Formula  System  Theory  Remark  Solute binding energy at the most stable site relative to a substitutional site in bulk Ru, negative if bound [eV]
W at the (11-24)[1-100] symmetric tilt grain boundary in hcp Ru  one solute atom per 0.65 nm²  DFT-PBEsol  the same calculation in r2SCAN missed its lab check  -0.13